Computed values

According to r2SCAN, Ru8ZnGa23 (space group C2/m, monoclinic) has a mass per unit volume of 7.34 g/cc, an energy relative to competing phases of 19 meV atom⁻¹, an atomization energy per atom of 4.03 eV/atom and a density of states at the Fermi energy of 0.24 per eV per atom.
According to r2SCAN, LiHfGeTaO6 (space group R3m, rhombohedral) has a volume per atom of 13 Å^3/atom.
According to r2SCAN+rVV10, Mg4Zn2As2Te3 (space group I-4m2, tetragonal) has a modulus of rigidity of 16 GPa and an E of 44 GPa.
At the r2SCAN level, the (111) surface of Cs8(N3)7(OH) (space group Pmm2, orthorhombic) shows a surface energy σ of 0.2 J/m^2.
According to HSE06, Hg5(SO4)S4 (space group P1, triclinic) has a theoretical bandgap energy of 2.5 eV.
According to r2SCAN+rVV10, a K3TeF(110) slab (space group Pm-3m, cubic) (remark: about 0.7 eV more on a face of like energy) has an ionisation energy I at the semilocal level of 2.56 eV and a semi-local DFT electron affinity (EA) of -0.61 eV.
According to r2SCAN+rVV10, a Ti5Fe2Ru8Sn2Si3(20-1) slab (space group C2/m, monoclinic) (treated as non-magnetic) has a surface energy σ of 2.9 J/m^2.
According to r2SCAN+rVV10, interstitial Li in Sc2TeSe2 (space group Fddd) (remark: may include the filling of a band) has a binding energy Eb of one inserted Li atom of 1.45 eV and an insertion voltage for a single Li atom of 1.45 V.
According to r2SCAN, Pr2Hf2O7 (space group Fd-3m, cubic) has a mass per unit volume of 8.11 g/cc and an energy relative to competing phases of -69 meV atom⁻¹.
At the r2SCAN+rVV10 level, CsIrTe2 (space group R-3m, rhombohedral) shows a total magnetic moment per atom of 0.0 μB per atom.
At the r2SCAN level, a V3Ni9Cu4(001) slab (space group P2_1/m, monoclinic) (treated as non-magnetic) shows an electron work function of 4.8 eV.
At the r2SCAN level, Y2Co3GaO8 (space group P-1, triclinic) shows a total magnetic moment per atom of 0.0 μB per atom.
At the derived from HSE06, and from the study of doping limits (r2SCAN+rVV10, against HSE06's band edges) level, Li4CdGe2Te2Se5 (space group Cc, monoclinic) shows a Fermi energy range ΔEF between the two doping limits of 0.55 eV.
At the r2SCAN+rVV10 level, Y5CuTe4 (space group I4/m, tetragonal) shows a modulus of rigidity of 36 GPa and an E of 90 GPa.
At the r2SCAN+rVV10 level, Ca9(HTe)(OH)17 (space group R3m, rhombohedral) shows a volume per atom of 12 Å^3/atom.
At the r2SCAN+U level, Y3TiO6 (space group Ia-3) shows a heat of formation of -3.7 eV/atom.